Simulation summary

AlAs (F-43m) with C on 6.25% of the Al sites (1.4×10²¹ cm⁻³), periodic array of neutral dopants, at the undoped r2SCAN lattice, no spin-orbit coupling / LAK on r2SCAN geometries (remark: not checked against measurements) / calculated mean energy of the majority-spin impurity band in the gap (above the valence band edge) 1.33 eV / calculated bottom of the majority-spin impurity band in the gap (above the valence band edge) 1.03 eV / calculated top of the majority-spin impurity band in the gap (above the valence band edge) 1.43 eV / filling of the majority-spin impurity band in the gap 96 % / share on C of the majority-spin impurity band in the gap 23 % / share on C's neighbors of the majority-spin impurity band in the gap 43 %
3C-SiC:V (F-43m, [V] = 1.5×10²¹ cm⁻³, 3.12% of Si sites), periodic dopant array, charge state q = 0, cell fixed to the undoped r2SCAN lattice, local symmetry -42m, no SOC / HSE06 on r2SCAN geometries (remark: not checked against measurements; another form is close in energy, and other methods may prefer it) / calculated mean energy of the majority-spin impurity band in the gap (above the valence band edge) 0.48 eV / calculated bottom of the majority-spin impurity band in the gap (above the valence band edge) 0.45 eV / calculated top of the majority-spin impurity band in the gap (above the valence band edge) 0.55 eV / filling of the majority-spin impurity band in the gap 100 % / share on V of the majority-spin impurity band in the gap 70 % / share on V's neighbors of the majority-spin impurity band in the gap 8 %